{"formula": "baddeleyite-type HfO2", "case": "phosphorus substituting for oxygen (P_O), O site with 3 Hf ligands, mean bond length 2.08 Å, net spin moment 1 μB when the charge is +2 and 0 μB when it is +1, metastable geometry at charge +1", "xc": "DD-r²SCAN", "remark": "it has rearranged away from the named sites; one charge is never the lowest (negative U); such values missed their lab check", "photoluminescence linewidth at 0 K for recombination of a conduction-band electron with the defect in charge state +2 [eV]": 0.51}